- tetragonal Ag1 Au2 Cu1 In8 (space group I4/mmm): HSE06 mean atomic volume 23 A^3/atom
- tetragonal Au3 Nb1 W2 (space group P4/mmm), using the NbW$_{2}$Ir$_{3}$ cell parameters: vdW-DF3-opt2 electronic DOS in a window of about ±0.2 eV centered on the Fermi energy 0.938 states/eV per atom
- CsKPdCl4 (space group Pmmm): PBEsol G$_{Hill}$ 6.96 GPa, Young's modulus E in the Hill approximation 17.67 GPa, Poisson's ratio from the Hill-averaged bulk and shear moduli 0.269, longitudinal sound speed in the polycrystalline material 2.671 km s⁻¹, polycrystalline transverse sound velocity 1.502 km s⁻¹
- rhombohedral O6 Se1 Sr3 (space group R$\bar{3}$): TM calculated bandgap energy 3.1 eV
- monoclinic Cd4 Se1 Te3 (space group Pm), -1.5% biaxial strain in (001), no Poisson relaxation: HSE06 average nearest-neighbor distance 2.726 Å, distance from tellurium to the closest atom in its first coordination shell 2.788 Å, longest center-to-vertex distance in the Te coordination polyhedron 2.838 Å
- tetragonal Al1 Ta4 W5 (space group P4/mmm): PET-OMAD-S (machine-learned potential) G$_{Hill}$ 71.79 GPa, Young's modulus E in the Hill approximation 195.0 GPa, elastic stiffness c11 305.8 GPa, elastic stiffness c12 199.0 GPa, elastic stiffness c13 175.2 GPa, elastic stiffness c33 355.4 GPa
- orthorhombic Mg1 Se2 Zn1 (space group Pmma): MS2 (remark: doubtful: it includes the strain energy of another functional's geometry) enthalpy of formation -0.9 eV atom⁻¹
- orthorhombic Cu1 Pt2 W1 (space group Pmmm): EV93 calculated bandgap energy 0.0 eV
- cubic Pt1 Si2 (space group Fm$\bar{3}$m): TPSS mean atomic volume 16 A^3/atom
- MgCdZnSe3 (space group Imm2): PBEsol (remark: doubtful) mean high-frequency relative permittivity 6.475, average lattice thermal conductivity at 300 K 6.161 W/(m·K), orientation-averaged phonon thermal conductivity at 300 K for isotopically pure material 6.341 W/(m·K), direction-averaged n(0) 2.545
- Al3GaTiO8 (space group Cm): HSE06 mean atomic volume 10 A^3/atom
- trigonal Al2 In4 N5 P1 (space group P3m1): PET-MAD-S 1.6 (machine-learned potential) mean atomic volume 15 A^3/atom
- Cu7Si (space group Fm-3m), -1% uniaxial strain along [110]: HSE06 mean atomic volume 12 A^3/atom
- trigonal Cu2 Ga1 O4 Sc1 (space group P$\bar{3}$m1), under 4 GPa: PBEsol (remark: without LO-TO splitting) ω$_{max}$(Γ) 766 1/cm
- tetragonal Ag1 Ca1 Mg1 Si2 (space group I$\bar{4}$m2), using the CaAgZnSi$_{2}$ cell parameters: HISS electronic DOS in a window of about ±0.2 eV centered on the Fermi energy 0.148 states/eV per atom
- tetragonal Ru5 Si4 Ta1 (space group P4/mmm), -0.75% isotropic strain within the (110) plane: r2SCAN (remark: without LO-TO splitting) ω$_{max}$(Γ) 466 1/cm